Calculated properties

An O atom (bonded to 1 In, 1 Ga and 2 Zn; 3.28 Å from the defect) at an O vacancy (charge 0; the missing O was bonded to 1 In and 2 Ga; nearest metals In at 1.5 Å, Ga at 1.7 Å, Ga at 2.8 Å, Zn at 3.2 Å and Zn at 3.3 Å) in amorphous In-Ga-Zn oxide (In:Ga:Zn = 2:1:1) was studied in r2SCAN meta-GGA (remark: not checked against measurements; a learned potential made the glass; with the core hole its sign may differ), where its initial-state O 1s binding-energy shift (relative to its element's mean in the defect-free film) equals 0.15 eV and its initial-state O 1s binding-energy shift (relative to the same atom without the defect) equals 0.08 eV.